First-principles data

Q: What does LDA give for a neutral cesium-site vacancy (next to 6 F) in Cs$_4$HF$_3$ (Pm-3m, no. 221) (32-atom supercell) (remark: doubtful)?
A: The total spin moment m$_s$ of the cell is 0.000 μB and the max. atomic spin moment m$_s$ is 0.000 μB.

Task: estimate the PBEsol+SOC result for iron on the lithium site in ferroelectric lithium tantalate (1/8 substitution).
Answer: total spin moment m$_s$ of the cell 3.02 μB, max. atomic spin moment m$_s$ 3.165 μB and maximum absolute site-resolved orbital moment m$_{orb}$ 0.256 μB

Task: estimate the mBJ result for a neutral silicon-site vacancy (next to 2 Ge and 2 Si) in GeSi$_3$ (Pmm2, no. 25) (32-atom supercell) (remark: doubtful: the moment doesn't fit the electron count, so bands are partly filled on this k-mesh).
Answer: total spin moment m$_s$ of the cell 0.630 μB and max. atomic spin moment m$_s$ 0.197 μB

Q: What does r2SCAN+rVV10 give for a neutral nickel-site vacancy in NiSr$_4$O$_6$ (R-3c, no. 167) (44-atom supercell)?
A: The total spin moment m$_s$ of the cell is 4 μB and the max. atomic spin moment m$_s$ is 0.519 μB.

Task: estimate the r2SCAN+rVV10 result for ruthenium on the zinc site in zinc(II) oxide (F-43m, no. 216) (1/16 substitution) (remark: doubtful: the moment doesn't fit the electron count, so bands are partly filled on this k-mesh).
Answer: total spin moment m$_s$ of the cell 4.406 μB and max. atomic spin moment m$_s$ 2.852 μB

Q: What does SCAN+rVV10 give for a neutral Ti vacancy (site 2 of 2) in HfTi2SiO8 (Imm2) (48-atom cell)?
A: The total spin moment m$_s$ of the cell is 4 μB.

Task: estimate the r²SCAN result for germanium on the aluminum site (site 3 of 3) in Al$_3$GaIn$_4$P$_8$ (Pm, no. 6) (1/6 substitution) (remark: doubtful: the moment doesn't fit the electron count, so bands are partly filled on this k-mesh).
Answer: total spin moment m$_s$ of the cell 0.556 μB and max. atomic spin moment m$_s$ 0.098 μB

Q: What does DD-RSH-CAM give for a neutral rubidium-site vacancy in MgCaRb$_2$Sb$_2$ (P-4m2, no. 115) (24-atom supercell) (remark: doubtful)?
A: The total spin moment m$_s$ of the cell is 0.500 μB and the max. atomic spin moment m$_s$ is 0.050 μB.

Task: estimate the r²SCAN result for ruthenium on the gallium site in gallium antimonide-I (1/16 substitution).
Answer: total spin moment m$_s$ of the cell 1 μB and max. atomic spin moment m$_s$ 0.563 μB

Q: What does HSE give for tin on the antimony site in a sheet of BiSbSeTe$_2$ (1/7 substitution)?
A: The total spin moment m$_s$ of the cell is 1 μB and the max. atomic spin moment m$_s$ is 0.186 μB.

Q: What does r2SCAN+D3(BJ)-ATM give for platinum on the germanium site in strontium orthogermanate (P2$_1$/c, no. 14) (1/4 substitution)?
A: The total spin moment m$_s$ of the cell is 2 μB and the max. atomic spin moment m$_s$ is 0.749 μB.

Q: What does r²SCAN give for a neutral iodine-site vacancy (2-fold site) in MnRbI$_3$ (P-1, no. 2) (30-atom supercell)?
A: The total spin moment m$_s$ of the cell is 1 μB and the max. atomic spin moment m$_s$ is 4.405 μB.

Q: What does r²SCAN give for Te substituting for Lu in M'-LuTaO4 (P2/c) (1 in 4)?
A: The total spin moment m$_s$ of the cell is 1 μB and the max. atomic spin moment m$_s$ is 0.384 μB.

Q: What does TASK give for iron on the molybdenum site in MoLa$_2$O$_5$ (I4/m, no. 87) (1/4 substitution) (remark: doubtful)?
A: The total spin moment m$_s$ of the cell is 2.007 μB and the max. atomic spin moment m$_s$ is 1.994 μB.

Q: What does TM give for nitrogen on the sulfur site (site 2 of 4) in MnSb$_2$S$_4$ (P-1, no. 2) (1/16 substitution) (remark: not the ground state)?
A: The total spin moment m$_s$ of the cell is 19 μB and the max. atomic spin moment m$_s$ is 4.290 μB.

Q: What does GAM give for gallium on the silicon site in V$_2$Si$_2$O$_7$ (C2/m, no. 12) (1/6 substitution)?
A: The total spin moment m$_s$ of the cell is 11 μB and the max. atomic spin moment m$_s$ is 1.897 μB.

Task: estimate the SCAN result for a neutral calcium self-interstitial in ThCaI$_6$ (R-3, no. 148) (32-atom supercell).
Answer: total spin moment m$_s$ of the cell 2 μB and max. atomic spin moment m$_s$ 0.344 μB

Task: estimate the B1WC result for Mo substituting for Pt in PtS (P42/mmc) (12.5% Mo).
Answer: total spin moment m$_s$ of the cell 3.994 μB and max. atomic spin moment m$_s$ 2.926 μB

Task: estimate the LDA result for nickel on the copper site (site 3 of 3) in Ga$_3$Cu$_3$Se$_2$Te$_4$ (C2, no. 5) (16.7% Ni-doped).
Answer: total spin moment m$_s$ of the cell 1 μB and max. atomic spin moment m$_s$ 0.687 μB

Q: What does r²SCAN give for a neutral Cd vacancy (4-fold site) in Cd2OS (Pnma) (32-atom cell) (remark: doubtful: the moment doesn't fit the electron count, so bands are partly filled on this k-mesh)?
A: The total spin moment m$_s$ of the cell is 0.543 μB and the max. atomic spin moment m$_s$ is 0.109 μB.

Task: estimate the GGA-PBEsol result for a neutral bismuth-site vacancy (7-fold site) in Nb$_3$Bi$_4$LiO$_{14}$ (C2/c, no. 15) (44-atom supercell) (remark: doubtful: the cell isn't fully relaxed).
Answer: total spin moment m$_s$ of the cell 1 μB and max. atomic spin moment m$_s$ 0.199 μB

Q: What does WC give for Hf substituting for Li (site 2 of 2) in hexagonal LiO (P63/mmc) (1 in 16)?
A: The total spin moment m$_s$ of the cell is 3 μB and the max. atomic spin moment m$_s$ is 0.408 μB.

Task: estimate the GGA-PBEsol result for iron on the germanium site in Hg2CuTi-type CoMn$_2$Ge (1/8 substitution) (remark: doubtful).
Answer: total spin moment m$_s$ of the cell 27.99 μB and max. atomic spin moment m$_s$ 2.895 μB

Q: What does LDA give for a neutral Al vacancy (next to 1 P and 3 Sb) in Al4PAsSb2 (R3m) (32-atom cell) (remark: doubtful)?
A: The total spin moment m$_s$ of the cell is 0.175 μB and the max. atomic spin moment m$_s$ is 0.034 μB.